Relaxed structures from a DFT study of these cases:
- an O vacancy with added N near the interface of GeO2 on Ge(001)
- an O vacancy near the interface of GeO2 on Ge(001)

They can include metastable forms and reference structures, such as a clean host or a free molecule. Learned potentials proposed many of the starting structures, and made any amorphous part.

A periodic cell (Ge124H6NO62, charge +1), relaxed in r2SCAN:
193
Lattice="11.3532 0 0 0 11.3532 0 0.4811 -0.3806 28.5721" pbc="T T T"
O 5.039 4.83 0.115
H 4.388 9.314 0.064
O 5.76 0.631 0.537
O 3.188 2.831 0.823
O 8.599 8.235 0.797
H 11.175 5.409 1.004
Ge 7.204 1.375 1.287
Ge 2.049 7.446 1.28
Ge 9.78 9.478 1.332
Ge 1.996 1.65 1.432
Ge 4.306 4.031 1.519
Ge 10.208 4.349 1.529
Ge 3.895 9.171 1.486
Ge 7.483 7.112 1.674
Ge 8.608 11.195 2.645
Ge 2.968 5.636 2.749
Ge 0.221 8.397 2.67
Ge 3.081 11.176 2.704
Ge 0.209 2.74 2.759
Ge 5.94 2.787 2.838
Ge 5.762 8.35 2.87
Ge 8.78 5.589 3.032
Ge 10.1 1.249 4.092
Ge 4.524 1.242 4.162
Ge 1.587 4.184 4.199
Ge 1.563 9.87 4.16
Ge 7.221 9.851 4.182
Ge 7.302 4.153 4.323
Ge 4.433 6.895 4.291
Ge 10.259 7.031 4.277
Ge 3.061 2.708 5.541
Ge 8.752 2.675 5.614
Ge 3.001 8.41 5.597
Ge 8.72 8.443 5.577
Ge 0.15 11.24 5.602
Ge 5.86 5.525 5.727
Ge 0.245 5.566 5.698
Ge 5.89 11.243 5.67
Ge 1.62 1.309 6.986
Ge 10.154 4.116 7.049
Ge 7.335 7.002 7.029
Ge 4.451 9.802 7.035
Ge 7.333 1.287 7.07
Ge 4.442 4.072 7.08
Ge 1.656 6.979 7.091
Ge 10.117 9.819 7.06
Ge 8.745 5.565 8.446
Ge 3.035 11.239 8.425
Ge 0.237 2.71 8.458
Ge 5.902 2.685 8.482
Ge 3.061 5.533 8.499
Ge 0.199 8.382 8.471
Ge 5.891 8.385 8.451
Ge 8.724 11.223 8.504
Ge 4.463 1.264 9.887
Ge 10.18 1.287 9.883
Ge 1.639 4.109 9.924
Ge 7.315 4.162 9.85
Ge 4.511 6.948 9.895
Ge 10.17 6.945 9.924
Ge 1.652 9.795 9.855
Ge 7.297 9.782 9.906
Ge 8.759 2.767 11.233
Ge 3.091 2.704 11.336
Ge 5.909 5.524 11.326
Ge 3.084 8.379 11.285
Ge 8.717 8.354 11.324
Ge 0.252 11.193 11.274
Ge 5.837 11.167 11.315
Ge 0.265 5.54 11.374
Ge 7.277 1.35 12.554
Ge 1.692 1.215 12.703
Ge 10.197 9.768 12.681
Ge 10.148 4.119 12.751
Ge 4.485 4.155 12.796
Ge 7.282 6.944 12.771
Ge 1.773 6.956 12.783
Ge 4.44 9.738 12.814
Ge 8.728 -0.033 13.873
Ge 5.871 2.627 14.107
Ge 0.301 2.668 14.053
Ge 0.281 8.329 14.132
Ge 8.734 5.573 14.185
Ge 3.023 11.155 14.249
Ge 5.867 8.312 14.264
Ge 3.227 5.616 14.356
Ge 7.397 9.881 15.278
Ge 10.236 1.163 15.356
Ge 7.403 3.948 15.49
Ge 1.682 4.085 15.489
Ge 4.544 1.171 15.597
Ge 10.244 6.908 15.587
Ge 1.593 9.714 15.718
Ge 4.61 7.087 16.139
Ge 9.217 8.91 16.514
Ge 9.115 2.777 16.735
Ge 10.94 10.684 16.751
Ge 3.267 2.839 16.862
Ge 11.421 5.21 16.916
Ge 6.066 11.113 16.861
O 4.441 4.072 17.429
O 10.133 4.065 17.364
Ge 6.076 4.71 17.422
Ge 2.915 8.435 17.376
N 5.826 6.519 17.624
H 6.889 0.63 17.806
O 8.386 8.823 18.088
O 8.386 2.215 18.272
O 2.38 2.335 18.319
H 0.661 5.59 18.252
Ge 4.617 9.869 18.347
O 10.633 0.08 18.351
O 2.059 7.449 18.642
O 3.906 -0.117 19.209
O 6.581 4.091 19.257
Ge 6.152 7.261 19.323
O 10.611 7.403 19.343
O 5.535 8.876 19.512
Ge 9.085 8.268 19.587
Ge 8.159 3.133 19.712
O 0.956 9.721 19.686
Ge 0.869 7.982 19.826
Ge 10.881 10.715 19.922
Ge 2.393 2.88 19.971
O 7.779 7.206 20.067
O 3.641 4.094 20.174
O 9.444 4.179 20.194
O 0.901 3.705 20.296
Ge 5.257 4.53 20.544
O 5.327 6.248 20.535
O 9.551 9.7 20.512
Ge 3.831 0.281 20.895
O 11.295 0.693 20.929
O 7.823 2.053 21.017
O 2.636 1.541 21.058
O 5.414 0.887 21.297
Ge 10.825 3.936 21.27
O 1.199 7.599 21.494
O 3.478 10.205 21.809
O 5.844 3.747 21.977
Ge 6.409 2.075 22.057
O 10.872 5.442 22.089
O 10.544 2.752 22.509
Ge 11.152 1.115 22.619
O 5.674 8.435 22.567
Ge 0.393 6.749 22.806
Ge 4.399 9.524 23.13
O 10.005 0.011 23.27
O 1.245 1.031 23.595
O 3.374 2.889 23.568
O 10.417 7.587 23.621
O 6.837 1.688 23.681
O 7.682 6.471 23.697
Ge 6.096 7.23 23.796
O 4.651 6.187 23.939
O 1.688 6.276 23.886
H 3.832 3.632 23.981
O 4.975 10.904 24.04
O 3.201 8.67 24.071
Ge 2.057 2.264 24.54
Ge 3.166 6.986 24.54
Ge 6.478 0.223 24.589
Ge 9.21 6.756 24.62
O 7.84 10.482 24.57
O 0.929 3.563 24.819
Ge 9.455 -0.219 24.921
O 10.017 5.273 25.086
O 5.996 8.279 25.201
O 10.355 9.82 25.615
H 9.451 1.045 25.753
O 2.768 1.541 25.961
Ge 11.222 4.341 25.959
O 8.702 7.654 26.042
O 6.324 0.766 26.243
O 3.083 6.767 26.271
O 1.625 10.266 26.408
Ge 7.068 8.06 26.555
O 10.382 3.033 26.78
O 11.799 7.768 26.863
Ge 11.488 9.484 26.88
Ge 2.626 0.184 27.041
O 0.865 5.138 27.165
O 6.378 6.665 27.338
Ge 1.723 6.671 27.408
O 4.164 10.775 27.41
Ge 5.9 -0.355 27.513
O 6.917 9.544 27.468
O 8.145 4.399 27.643
Ge 9.362 3.247 28.207
O 10.846 9.93 28.448
O 1.789 0.686 28.489
O 8.595 1.676 28.493
Ge 6.968 5.436 28.454

A periodic cell (Ge124H6NO62, net moment 1 μB), relaxed in r2SCAN:
193
Lattice="11.3532 0 0 0 11.3532 0 0.4811 -0.3806 28.5721" pbc="T T T"
O 5.015 4.827 0.102
H 4.355 9.315 0.052
O 5.756 0.619 0.531
O 3.167 2.823 0.81
O 8.58 8.228 0.781
H 11.152 5.412 0.998
Ge 7.194 1.372 1.284
Ge 2.03 7.443 1.272
Ge 9.761 9.472 1.315
Ge 1.977 1.645 1.432
Ge 4.284 4.026 1.506
Ge 10.188 4.35 1.523
Ge 3.871 9.171 1.478
Ge 7.46 7.11 1.662
Ge 8.591 11.188 2.634
Ge 2.944 5.631 2.735
Ge 0.198 8.393 2.657
Ge 3.059 11.173 2.703
Ge 0.186 2.738 2.751
Ge 5.919 2.783 2.826
Ge 5.738 8.348 2.858
Ge 8.754 5.587 3.024
Ge 10.075 1.247 4.081
Ge 4.501 1.243 4.157
Ge 1.563 4.184 4.189
Ge 7.197 9.849 4.171
Ge 1.535 9.866 4.151
Ge 7.274 4.152 4.314
Ge 4.402 6.893 4.274
Ge 10.232 7.032 4.269
Ge 3.034 2.708 5.534
Ge 8.723 2.672 5.603
Ge 2.973 8.405 5.586
Ge 8.691 8.443 5.57
Ge 0.121 11.238 5.59
Ge 5.824 5.526 5.71
Ge 0.217 5.566 5.688
Ge 5.866 11.24 5.663
Ge 1.587 1.309 6.971
Ge 10.122 4.115 7.036
Ge 7.288 7.004 7.011
Ge 4.421 9.798 7.023
Ge 7.306 1.287 7.063
Ge 4.414 4.076 7.072
Ge 1.626 6.98 7.084
Ge 10.087 9.821 7.051
Ge 0.203 2.708 8.446
Ge 8.695 5.562 8.415
Ge 5.857 8.387 8.448
Ge 3.002 11.239 8.405
Ge 5.871 2.686 8.474
Ge 3.03 5.535 8.493
Ge 0.164 8.383 8.462
Ge 8.695 11.223 8.5
Ge 7.287 4.159 9.845
Ge 1.623 9.8 9.841
Ge 4.427 1.262 9.866
Ge 10.148 1.289 9.884
Ge 1.601 4.106 9.91
Ge 10.102 6.945 9.884
Ge 4.476 6.95 9.894
Ge 7.264 9.79 9.903
Ge 8.725 2.763 11.244
Ge 3.062 2.697 11.316
Ge 5.876 5.517 11.319
Ge 11.538 5.541 11.314
Ge 8.678 8.35 11.317
Ge 3.041 8.387 11.278
Ge 0.224 11.193 11.271
Ge 5.799 11.177 11.306
Ge 7.232 1.358 12.569
Ge 1.665 1.216 12.701
Ge 1.668 6.941 12.699
Ge 10.16 9.771 12.676
Ge 10.122 4.123 12.752
Ge 4.429 4.156 12.776
Ge 7.237 6.951 12.77
Ge 4.419 9.745 12.806
Ge 8.687 -0.042 13.878
Ge 0.291 2.676 14.062
Ge 5.83 2.651 14.124
Ge 0.252 8.327 14.113
Ge 8.697 5.578 14.181
Ge 3.166 5.687 14.241
Ge 5.804 8.295 14.27
Ge 3.002 11.155 14.25
Ge 10.225 1.147 15.338
Ge 7.368 9.856 15.282
Ge 1.705 4.122 15.448
Ge 7.369 3.974 15.519
Ge 4.522 1.171 15.617
Ge 10.214 6.915 15.576
Ge 1.62 9.662 15.718
Ge 4.655 6.915 16.096
Ge 9.202 8.914 16.537
Ge 9.105 2.772 16.716
Ge 10.965 10.666 16.727
Ge 3.298 2.898 16.871
Ge 11.418 5.212 16.876
Ge 6.053 11.097 16.873
O 10.145 4.051 17.33
Ge 3.002 8.339 17.335
O 4.502 4.056 17.511
Ge 6.103 4.8 17.474
H 6.886 0.632 17.793
N 5.959 6.565 17.838
O 8.418 8.842 18.137
H 0.633 5.609 18.219
O 10.733 0.1 18.327
O 8.412 2.203 18.269
O 2.407 2.411 18.338
Ge 4.648 9.805 18.372
O 2.104 7.418 18.637
O 3.902 -0.162 19.2
O 6.628 4.064 19.325
O 10.657 7.454 19.351
Ge 6.245 7.285 19.505
Ge 9.151 8.344 19.638
O 5.532 8.883 19.618
Ge 8.194 3.112 19.715
O 1.056 9.731 19.688
Ge 0.932 7.992 19.812
Ge 10.998 10.752 19.898
Ge 2.476 2.948 19.989
O 9.499 4.15 20.177
O 3.698 4.189 20.215
O 7.866 7.362 20.275
O 0.981 3.753 20.363
O 9.658 9.785 20.521
Ge 5.336 4.531 20.613
O 5.502 6.237 20.762
Ge 3.878 0.274 20.874
O 11.422 0.723 20.918
O 7.891 2.02 21.025
O 2.766 1.604 21.062
O 5.496 0.781 21.301
Ge 10.863 3.939 21.274
O 1.228 7.595 21.49
O 3.456 10.245 21.839
Ge 6.465 2.005 22.042
O 5.854 3.654 22.02
O 10.863 5.441 22.109
O 10.574 2.748 22.508
Ge 11.198 1.119 22.603
O 5.669 8.462 22.567
Ge 0.401 6.755 22.791
Ge 4.388 9.542 23.135
O 10.05 -0.001 23.232
O 1.275 1.038 23.607
O 3.393 2.906 23.603
O 10.425 7.593 23.614
O 6.896 1.633 23.673
O 7.681 6.473 23.687
Ge 6.095 7.235 23.769
O 4.651 6.192 23.932
O 1.683 6.281 23.89
H 3.864 3.637 24.022
O 3.197 8.674 24.075
O 4.981 10.893 24.079
Ge 3.166 6.987 24.533
Ge 6.509 0.186 24.586
Ge 2.069 2.277 24.554
Ge 9.212 6.761 24.601
O 7.873 10.446 24.552
O 0.926 3.566 24.821
Ge 9.482 -0.23 24.877
O 10.005 5.275 25.088
O 6 8.274 25.187
O 10.383 9.818 25.587
H 9.468 1.039 25.703
O 2.758 1.557 25.989
Ge 11.213 4.343 25.954
O 8.707 7.656 26.03
O 6.37 0.739 26.241
O 3.083 6.758 26.266
O 1.638 10.255 26.41
Ge 7.069 8.046 26.54
O 10.373 3.034 26.774
O 11.799 7.764 26.856
Ge 11.493 9.479 26.869
Ge 2.628 0.18 27.043
O 0.857 5.136 27.163
O 6.376 6.646 27.311
Ge 1.722 6.666 27.401
O 4.171 10.78 27.395
O 6.909 9.518 27.472
Ge 5.909 10.983 27.506
O 8.123 4.381 27.637
Ge 9.351 3.242 28.2
Ge 6.95 5.426 28.443
O 10.826 9.923 28.427
O 1.779 0.659 28.493
O 8.592 1.667 28.49

A periodic cell (Ge124H6NO62, charge -1), relaxed in r2SCAN:
193
Lattice="11.3532 0 0 0 11.3532 0 0.4811 -0.3806 28.5721" pbc="T T T"
O 5 4.823 0.114
H 4.344 9.29 0.058
O 5.789 0.559 0.566
O 3.155 2.815 0.825
O 8.575 8.221 0.789
H 11.144 5.415 1.017
Ge 7.207 1.357 1.304
Ge 2.026 7.43 1.275
Ge 9.757 9.467 1.315
Ge 1.966 1.638 1.451
Ge 4.274 4.018 1.517
Ge 10.178 4.35 1.531
Ge 3.859 9.163 1.484
Ge 7.448 7.104 1.658
Ge 2.933 5.625 2.744
Ge 0.191 8.385 2.655
Ge 3.049 11.166 2.713
Ge 8.594 11.179 2.65
Ge 0.173 2.738 2.76
Ge 5.911 2.774 2.828
Ge 5.728 8.345 2.857
Ge 8.737 5.585 3.026
Ge 10.062 1.25 4.091
Ge 4.486 1.243 4.164
Ge 1.546 4.187 4.196
Ge 7.18 9.848 4.175
Ge 1.516 9.865 4.153
Ge 7.254 4.154 4.316
Ge 4.387 6.895 4.275
Ge 10.212 7.035 4.269
Ge 3.014 2.712 5.537
Ge 8.7 2.674 5.606
Ge 2.954 8.406 5.585
Ge 8.67 8.444 5.574
Ge 0.104 11.24 5.593
Ge 5.803 5.53 5.711
Ge 0.194 5.569 5.691
Ge 5.847 11.24 5.667
Ge 1.561 1.318 6.972
Ge 10.094 4.121 7.037
Ge 7.259 7.01 7.013
Ge 4.393 9.804 7.024
Ge 7.279 1.293 7.067
Ge 4.389 4.086 7.072
Ge 1.601 6.989 7.082
Ge 10.06 9.832 7.051
Ge 2.967 -0.11 8.401
Ge 0.172 2.714 8.449
Ge 8.655 5.562 8.413
Ge 5.838 2.695 8.472
Ge 3.002 5.545 8.491
Ge 5.832 8.4 8.452
Ge 11.489 8.394 8.455
Ge 8.67 11.236 8.504
Ge 1.58 9.819 9.84
Ge 4.384 1.277 9.853
Ge 10.116 1.302 9.896
Ge 1.569 4.121 9.902
Ge 7.254 4.157 9.851
Ge 4.442 6.967 9.893
Ge 10.056 6.961 9.859
Ge 7.232 9.812 9.907
Ge 5.766 -0.133 11.293
Ge 11.539 -0.147 11.288
Ge 3.008 2.694 11.311
Ge 8.689 2.768 11.263
Ge 5.841 5.528 11.31
Ge 11.469 5.547 11.277
Ge 3.007 8.418 11.268
Ge 8.655 8.371 11.309
Ge 7.184 1.379 12.597
Ge 1.555 6.992 12.629
Ge 1.617 1.234 12.73
Ge 4.41 4.126 12.746
Ge 7.229 6.951 12.74
Ge 10.12 9.789 12.698
Ge 10.089 4.146 12.755
Ge 4.38 9.809 12.778
Ge 8.607 -0.064 13.9
Ge 11.555 2.664 14.091
Ge 2.941 5.592 14.056
Ge 11.583 8.37 14.149
Ge 5.842 2.712 14.178
Ge 8.661 5.575 14.183
Ge 5.764 8.332 14.163
Ge 2.981 -0.15 14.281
Ge 7.303 9.823 15.329
Ge 10.056 1.215 15.377
Ge 1.632 4.099 15.48
Ge 7.223 4.18 15.611
Ge 4.283 6.932 15.603
Ge 10.168 6.945 15.581
Ge 4.506 1.221 15.666
Ge 1.597 9.725 15.765
Ge 9.173 8.94 16.592
Ge 10.919 10.74 16.717
Ge 8.923 2.864 16.762
Ge 3.337 3.014 16.915
Ge 11.355 5.236 16.885
Ge 6.014 11.083 16.919
Ge 5.648 5.501 16.995
O 10.113 4.046 17.291
Ge 3.036 8.329 17.309
O 4.54 4.16 17.51
H 6.911 0.615 17.784
N 6.088 6.802 18.091
H 0.576 5.588 18.238
O 8.463 8.943 18.223
O 10.83 0.14 18.345
O 8.438 2.171 18.332
O 2.485 2.523 18.401
Ge 4.755 9.676 18.471
O 2.102 7.372 18.569
O 3.96 -0.253 19.228
O 10.678 7.493 19.335
O 6.815 4.032 19.581
O 1.159 9.707 19.648
Ge 9.213 8.425 19.709
Ge 8.277 3.068 19.812
Ge 6.344 7.293 19.758
Ge 0.971 7.972 19.774
O 5.556 8.897 19.844
Ge 11.14 10.773 19.897
Ge 2.674 3.032 20.059
O 9.721 3.987 20.137
O 3.908 4.248 20.263
O 1.209 3.84 20.548
O 7.97 7.527 20.498
O 9.803 9.846 20.568
Ge 5.559 4.5 20.74
Ge 4.002 0.257 20.882
O 11.612 0.702 20.955
O 2.958 1.638 21.069
O 5.723 6.204 21.059
O 8.058 1.968 21.153
O 5.639 0.684 21.343
Ge 11.003 3.896 21.313
O 1.245 7.563 21.46
O 3.485 10.298 21.909
Ge 6.582 1.94 22.093
O 10.867 5.404 22.147
O 5.877 3.54 22.175
Ge 11.292 1.073 22.628
O 10.719 2.717 22.564
O 5.686 8.473 22.587
Ge 0.415 6.737 22.77
O 10.11 -0.039 23.22
Ge 4.412 9.545 23.172
O 3.427 2.863 23.64
O 10.44 7.576 23.606
O 1.322 0.98 23.699
O 6.997 1.55 23.732
O 7.695 6.427 23.689
Ge 6.104 7.188 23.723
O 4.65 6.164 23.933
O 1.687 6.285 23.894
H 3.904 3.613 24.015
O 3.212 8.663 24.092
O 5.019 10.848 24.177
Ge 3.178 6.974 24.531
Ge 6.569 0.123 24.63
Ge 2.109 2.255 24.599
Ge 9.228 6.736 24.584
O 7.93 10.374 24.591
Ge 9.534 -0.268 24.86
O 0.981 3.558 24.869
O 10.024 5.259 25.108
O 6.016 8.216 25.164
O 10.454 9.793 25.573
H 9.517 1 25.687
Ge 11.232 4.327 25.966
O 8.726 7.63 26.021
O 2.785 1.551 26.052
O 6.44 0.686 26.288
O 3.085 6.739 26.269
Ge 7.08 8.004 26.512
O 1.689 10.205 26.465
O 10.383 3.019 26.787
O 11.8 7.744 26.912
Ge 11.518 9.462 26.887
Ge 2.652 0.16 27.079
O 0.858 5.119 27.195
O 6.384 6.604 27.289
Ge 1.735 6.644 27.41
O 6.899 9.449 27.486
O 4.196 10.776 27.451
Ge 5.939 10.936 27.535
O 8.11 4.343 27.652
Ge 9.357 3.224 28.207
Ge 6.944 5.407 28.441
O 10.808 9.924 28.426
O 1.776 0.63 28.52
O 8.611 1.647 28.513

A periodic cell (Ge124H6NO62, net moment 1 μB), relaxed in r2SCAN:
193
Lattice="11.3532 0 0 0 11.3532 0 0.4811 -0.3806 28.5721" pbc="T T T"
O 5.001 4.825 0.113
H 4.351 9.28 0.059
O 5.788 0.559 0.579
O 3.156 2.82 0.827
O 8.574 8.223 0.789
H 11.146 5.419 1.022
Ge 7.207 1.36 1.306
Ge 2.027 7.43 1.274
Ge 9.758 9.468 1.308
Ge 1.964 1.642 1.445
Ge 4.275 4.021 1.515
Ge 10.178 4.352 1.527
Ge 3.859 9.162 1.483
Ge 7.447 7.105 1.655
Ge 8.598 11.181 2.648
Ge 2.936 5.629 2.744
Ge 0.191 8.387 2.651
Ge 3.049 11.169 2.706
Ge 0.173 2.742 2.757
Ge 5.912 2.778 2.829
Ge 5.73 8.347 2.856
Ge 8.737 5.587 3.023
Ge 10.063 1.253 4.087
Ge 1.517 9.868 4.146
Ge 4.486 1.246 4.158
Ge 1.546 4.19 4.193
Ge 7.181 9.851 4.17
Ge 7.255 4.159 4.314
Ge 4.391 6.898 4.274
Ge 10.212 7.038 4.263
Ge 3.015 2.715 5.534
Ge 8.701 2.678 5.602
Ge 2.954 8.411 5.58
Ge 8.671 8.447 5.57
Ge 0.106 11.244 5.588
Ge 5.806 5.534 5.711
Ge 0.195 5.575 5.688
Ge 5.848 11.245 5.662
Ge 1.562 1.321 6.967
Ge 10.095 4.126 7.031
Ge 7.264 7.014 7.011
Ge 4.394 9.809 7.017
Ge 10.061 9.837 7.044
Ge 7.279 1.299 7.061
Ge 4.389 4.091 7.067
Ge 1.602 6.995 7.076
Ge 2.968 -0.106 8.399
Ge 0.172 2.718 8.442
Ge 8.662 5.569 8.415
Ge 5.831 8.404 8.445
Ge 8.672 -0.112 8.498
Ge 5.839 2.7 8.469
Ge 3.002 5.552 8.488
Ge 11.49 8.401 8.452
Ge 4.382 1.283 9.848
Ge 7.253 4.167 9.845
Ge 1.578 9.826 9.838
Ge 10.117 1.308 9.888
Ge 1.566 4.127 9.893
Ge 4.44 6.976 9.889
Ge 10.066 6.97 9.861
Ge 7.232 9.816 9.894
Ge 5.767 -0.131 11.285
Ge 11.537 -0.139 11.29
Ge 2.999 2.701 11.304
Ge 8.691 2.779 11.257
Ge 5.84 5.539 11.309
Ge 11.486 5.557 11.287
Ge 3.007 8.425 11.273
Ge 8.654 8.38 11.303
Ge 7.196 1.371 12.577
Ge 1.571 7 12.65
Ge 1.614 1.243 12.728
Ge 4.404 4.133 12.733
Ge 10.093 4.155 12.748
Ge 7.229 6.964 12.734
Ge 10.122 9.788 12.691
Ge 4.375 9.823 12.774
Ge 8.613 -0.058 13.901
Ge 5.829 2.695 14.144
Ge 11.556 2.683 14.096
Ge 2.958 5.586 14.096
Ge 8.669 5.595 14.182
Ge 5.776 8.351 14.166
Ge 11.566 8.366 14.154
Ge 2.982 -0.132 14.284
Ge 7.303 9.844 15.337
Ge 10.053 1.234 15.368
Ge 1.614 4.112 15.505
Ge 7.219 4.156 15.54
Ge 4.278 6.992 15.619
Ge 10.154 6.96 15.608
Ge 4.506 1.244 15.667
Ge 1.563 9.753 15.733
Ge 9.154 8.954 16.619
Ge 10.893 10.763 16.738
Ge 8.909 2.869 16.778
Ge 3.326 3.029 16.928
Ge 11.338 5.252 16.916
Ge 6.012 11.112 16.92
Ge 5.691 5.469 16.98
O 10.08 4.068 17.286
Ge 2.975 8.377 17.305
O 4.49 4.235 17.508
H 6.902 0.627 17.805
N 6.494 6.602 18.049
O 8.451 8.992 18.249
O 8.448 2.146 18.332
H 0.549 5.583 18.277
O 10.831 0.158 18.361
O 2.506 2.491 18.407
Ge 4.722 9.707 18.442
O 2.079 7.399 18.561
O 3.962 -0.254 19.249
O 10.672 7.522 19.326
O 6.771 3.927 19.565
Ge 6.393 7.234 19.709
Ge 9.211 8.449 19.725
O 5.506 8.775 19.724
O 1.153 9.729 19.656
Ge 8.267 3.027 19.826
Ge 0.96 7.995 19.789
Ge 11.135 10.794 19.92
Ge 2.647 3.001 20.073
O 9.689 3.979 20.144
O 3.888 4.208 20.276
O 1.174 3.814 20.51
O 7.965 7.546 20.506
O 9.802 9.86 20.591
Ge 5.545 4.449 20.731
Ge 3.992 0.248 20.911
O 11.582 0.733 20.969
O 5.706 6.165 20.969
O 2.919 1.605 21.082
O 8.063 1.929 21.167
O 5.629 0.692 21.34
Ge 10.984 3.899 21.312
O 1.245 7.579 21.465
O 3.493 10.263 21.904
Ge 6.587 1.926 22.111
O 10.867 5.429 22.103
O 5.893 3.534 22.185
O 10.713 2.742 22.584
O 5.685 8.447 22.583
Ge 11.273 1.093 22.65
Ge 0.419 6.737 22.773
O 10.086 -0.014 23.235
Ge 4.416 9.521 23.181
O 3.423 2.857 23.627
O 10.448 7.575 23.61
O 1.312 0.983 23.704
O 6.993 1.539 23.748
O 7.704 6.431 23.698
Ge 6.115 7.191 23.751
O 4.667 6.157 23.943
O 1.699 6.266 23.876
H 3.929 3.579 24.019
O 3.216 8.645 24.102
O 5.019 10.841 24.163
Ge 3.183 6.952 24.533
Ge 6.565 0.109 24.644
Ge 2.116 2.249 24.603
Ge 9.238 6.736 24.595
O 7.929 10.364 24.607
Ge 9.53 -0.271 24.879
O 0.995 3.557 24.882
O 10.04 5.257 25.098
O 6.026 8.233 25.176
O 10.467 9.788 25.562
H 9.508 0.987 25.721
O 2.808 1.539 26.045
Ge 11.236 4.321 25.971
O 8.736 7.629 26.032
O 6.428 0.677 26.296
O 3.084 6.712 26.268
Ge 7.091 8.01 26.525
O 1.697 10.199 26.468
O 10.381 3.014 26.784
O 11.805 7.738 26.907
Ge 11.524 9.457 26.883
Ge 2.656 0.156 27.081
O 0.85 5.114 27.208
O 6.387 6.607 27.287
Ge 1.734 6.635 27.41
O 6.907 9.45 27.505
O 4.195 10.769 27.471
Ge 5.937 10.932 27.55
O 8.113 4.346 27.65
Ge 9.356 3.223 28.203
Ge 6.945 5.408 28.437
O 10.809 9.921 28.419
O 1.774 0.639 28.514
O 8.608 1.648 28.515
